First-principles data

Formula; Space group; Theory; Result
hexagonal CsIBr2; P63/mmc; SevenNet-l3i5 (machine-learned potential); average volume per atom 63 Å³ per atom
tetragonal InMgZr2; I4/mmm; DFT-PBEsol; bulk modulus B0 88 GPa